According to PET-OMat-S (machine-learned potential), Pt5NiSb in P4/mmm has an elastic Debye temperature of 257.3 K.

At the DFT (PBEsol) level, TaW5Cr in Fmm2 shows an elastic Debye temperature of 367.6 K.